DFT results

Calculations on the tantalum sulfide TaS [R3̄m] with r²SCAN yield a magnetic moment per atom of 0.00 μ_B/atom.
With r²SCAN, we obtain for HfZr5N6 [C2/m] a heat of formation of -1.94 eV/atom.
With perturbation theory (r2SCAN), we obtain for stannite HgCu₂SiTe₄ [I4̄2m] (temperature: 600, bands: hse06, carriers: electrons, doping: 19) an electronic dielectric constant supplied to AMSET of 13.6.
With r2SCAN+rVV10, for the best-conducting or the mean polarisation, we obtain for the barium lanthanum silicide Ba₇LaSi₁₆ [P3̄m1] (remark: above a zero of ε1 at 1.06 eV that is too damped to count) a lowest plasmon energy (best-conducting or mean polarization) of 11.95 eV.
With r²SCAN, we obtain for InSr₂LiB₄O₁₀ [P2₁/c] a magnetic moment per atom of 0.00 μ_B/atom.
With r²SCAN, we obtain for B1 YN a shear modulus μ of 129 GPa and an elastic modulus of 308 GPa.
Calculations on MgBiSbTeO₈ [C2] with r²SCAN yield a calculated density of 6.99 g/cc, an energy relative to the most stable decomposition products of 20 meV atom⁻¹ and a crystal binding energy relative to isolated atoms of 4.26 eV/atom.
Calculations on ordered GaSn₀.₅Ge₂.₅ [P4̄2m] with r²SCAN yield a calculated density of 5.28 g/cc, an energy relative to the most stable decomposition products of 89 meV atom⁻¹, a crystal binding energy relative to isolated atoms of 3.44 eV/atom and a DOS at EF of 0.44 per eV per atom.